MnPt3O8 (R-3m)
functional: r2SCAN
highest zone-centre line's slope with pressure: 1.77 cm⁻¹ per GPa
highest zone-centre line's Grüneisen parameter: 0.30
highest Raman-active line's slope with pressure: 3.89 cm⁻¹ per GPa
least Grüneisen parameter of a zone-centre line above 50 cm⁻¹: -0.21
bulk modulus under hydrostatic pressure: 103 GPa
highest vibration at Γ, without the longitudinal shift: 609 cm⁻¹

monoclinic IrTe3 (P2_1/c), gap: HSE06
functional: r²SCAN+rVV10 with the gap of HSE06, with independent particles
thickness for an optical density of 3 at 193 nm: 56 nm
film's refractive index n at 193 nm: 1.66
film's extinction coefficient k at 193 nm: 1.93